At the HSE06 level, hexagonal KNbTe₂ (space group No. 187) shows a theoretical smallest direct gap of 0.942 eV.
At the r2SCAN+rVV10 level, Sn4GeS5 (space group I4) shows a theoretical smallest direct gap of 0.576 eV.
At the GW (G0W0 from r2SCAN) level, rhombohedral calcium nitride bromide (space group No. 160) shows a theoretical smallest direct gap of 3.739 eV.
At the HSE06 level, monoclinic Na₂LuScSeS₃ (space group No. 6) shows a theoretical smallest direct gap of 2.711 eV.